First-principles data

At the r2SCAN+rVV10 level, trigonal GaAlN2 [P3m1] shows a bulk modulus of 207 GPa.
According to r2SCAN, trigonal La9In3O2 [P-3m1] has a bulk modulus of 51 GPa.
At the r2SCAN level, tetragonal GaSbO4 [I4_1md] shows a bulk modulus of 214 GPa.
At the r2SCAN level, tetragonal MgZnS2 [I-42d] shows a bulk modulus of 68 GPa.
At the r2SCAN level, orthorhombic YTaN2 [Pnma] shows a bulk modulus of 231 GPa.
According to r2SCAN, orthorhombic HfSnO4 [Cmmm] has a bulk modulus of 216 GPa.
At the r2SCAN level, CaZr2Ir2 [I4/mmm] shows a bulk modulus of 125 GPa.
According to r2SCAN, theta-Al2O3 has a bulk modulus of 205 GPa. In experiments on Al2O3 (phase not stated), the bulk modulus is 255 GPa (single crystal, adiabatic, Birch-Murnaghan fit, shock-wave Hugoniot).
At the r2SCAN level, Zr3GaN [Cmcm] shows a bulk modulus of 153 GPa.
At the r2SCAN level, orthorhombic Zn(C3H2O2N3)(HCO2) [Pca2_1] shows a bulk modulus of 14 GPa.
According to r2SCAN, triclinic LaVN3 [P1] has a bulk modulus of 130 GPa.
At the r2SCAN level, hexagonal CuNbTe2 [P6_3mc] shows a bulk modulus of 84 GPa.
According to r2SCAN+rVV10, orthorhombic SiSe [Pnma] has a bulk modulus of 22 GPa.
At the r2SCAN level, Sr3Al2Sn2 [Immm] shows a bulk modulus of 39 GPa.
According to r2SCAN, monoclinic Sc6N5 [C2/m] has a bulk modulus of 175 GPa.
According to r2SCAN, trigonal AlSiP [P3m1] has a bulk modulus of 91 GPa.